## LaRu2P2 [Fmmm]
PBEsol results
remark: doubtful: it relaxed to a cell whose proportions differ from the given one's by over 8%
DOS within ~0.4 eV of E_F: 0.507 states/eV per atom
Γ-point frequency of the computational cell's topmost phonon branch: 392.4 cm⁻¹

## ZrTiCl4F2 [I4/mmm]
PBEsol results
DOS within ~0.4 eV of E_F: 0.484 states/eV per atom
spin polarization around the Fermi energy: 57.83 %
Voigt–Reuss–Hill shear modulus: 28.33 GPa
aggregate Young's modulus Y (VRH): 72.97 GPa
Γ-point frequency of the computational cell's topmost phonon branch: 495.6 cm⁻¹
maximum spin magnetic moment on a single atom: 1.013 Bohr magnetons

## Y5AlSb6 [R3]
LAK results
DOS within ~0.4 eV of E_F: 0.155 states/eV per atom

## CuGa5O8 [F-43m]
PBEsol+D3(BJ) results
DOS within ~0.4 eV of E_F: 0.403 states/eV per atom
spin polarization around the Fermi energy: -24.30 %
maximum spin magnetic moment on a single atom: 0.179 Bohr magnetons

## La3As2Se [C2/m]
LDA results
DOS within ~0.4 eV of E_F: 0.320 states/eV per atom

## MoSi5C6 [P3m1]
GFN1-xTB (tight binding) results
DOS within ~0.4 eV of E_F: 0.263 states/eV per atom

## TiV3Mo2Ru2N4 [C2]
r2SCAN results
DOS within ~0.4 eV of E_F: 0.620 states/eV per atom
Γ-point frequency of the computational cell's topmost phonon branch: 694.2 cm⁻¹
excess enthalpy over a mechanical mixture of Imm2 Ti2MoRuN2 and Imm2 V2MoRuN2: 8.350 meV/atom

## Pd3Cu2Ag [P-3m1]
MS-B86bl results
DOS within ~0.4 eV of E_F: 1.093 states/eV per atom
excess enthalpy over a mechanical mixture of Pm-3m PdCu and Pm-3m PdAg: 36.52 meV/atom

## FeTaTe3 [P21/m]
HSE06+D3(BJ) results
DOS within ~0.4 eV of E_F: 0.209 states/eV per atom
spin polarization around the Fermi energy: -19.58 %
maximum spin magnetic moment on a single atom: 3.079 Bohr magnetons

## Zr3TiTe8 [R-3m]
LDA results
remark: doubtful
DOS within ~0.4 eV of E_F: 0.387 states/eV per atom

## W2Zr2S7Se [P3m1]
r2SCAN results
DOS within ~0.4 eV of E_F: 0.259 states/eV per atom

## V3CrMo [Cmcm]
HSE06 results
DOS within ~0.4 eV of E_F: 0.718 states/eV per atom
Γ-point frequency of the computational cell's topmost phonon branch: 317.7 cm⁻¹

## Sc6As2PS3 [C2/m]
LDA (VWN) results
DOS within ~0.4 eV of E_F: 0.408 states/eV per atom

## B2 MgSc [Pm-3m]
r2SCAN results
DOS within ~0.4 eV of E_F: 0.998 states/eV per atom

## Sn2STe3 [P-3m1], fixed Mo2STe3 cell
optPBE-vdW results
DOS within ~0.4 eV of E_F: 0.632 states/eV per atom

## Pt4Si3Ge5 [P-43m]
rMS-RPBEl results
DOS within ~0.4 eV of E_F: 0.351 states/eV per atom